Computed values

baddeleyite (ZrO$_{2}$), substitutional Pt on the Zr site, charge 0 | DFT (r2SCAN) (remark: such values missed their lab check) | initial-state O 1s core-level binding energy shift relative to the pristine crystal for an atom 3.4 Å from the defect center 0.03 eV | initial-state O 1s core-level binding energy shift relative to the pristine crystal for an atom 3.7 Å from the defect center 0.05 eV
aqueous conversion of [TiO(C2H4O2)(H2O)4]²⁺ (distorted octahedral, singlet, ligand bound by 1 carboxyl O, protonated at carboxyl O) to [TiO(C2H4O2)(H2O)5]²⁺ (pentagonal bipyramidal, singlet, ligand bound by 1 carboxyl O, protonated at carboxyl O), balanced by liquid water; ligand, in any protonation state: acetate | r²SCAN-D4/SMD//B3LYP-D4 with no outer waters (remark: not checked against measurements) | ΔG° at 25 °C 24.9 kJ mol⁻¹
a free-standing (101) film of 8 cation layers cut from polar orthorhombic (Pca21) HfO2, polar axis c, at -1.5% biaxial strain, with 1 × (OH⁻ added on the positive face and H⁺ added on the negative face) per 35 Å² cell | r²SCAN+rVV10 (remark: not checked against measurements) | separation of cation layers 1 and 2 (layer 1 at the face with positive polarization charge) 1.675 angstrom | separation of cation layers 2 and 3 (layer 1 at the face with positive polarization charge) 1.838 angstrom | separation of cation layers 3 and 4 (layer 1 at the face with positive polarization charge) 1.839 angstrom | separation of cation layers 4 and 5 (layer 1 at the face with positive polarization charge) 1.842 angstrom | separation of cation layers 5 and 6 (layer 1 at the face with positive polarization charge) 1.809 angstrom | separation of cation layers 6 and 7 (layer 1 at the face with positive polarization charge) 1.927 angstrom
gaseous MoCp2(OMe)2, name: bis(cyclopentadienyl)dimethoxomolybdenum | ωB97M-V//ωB97X-D3(BJ) | proportion of Mo 4d character in the vertically ionised molecular orbital 71 % | proportion of C 2p character in the vertically ionised molecular orbital 16 % | proportion of O 2p character in the vertically ionised molecular orbital 8 % | RMS radius of the orbital vacated by vertical ionization 1.6 angstrom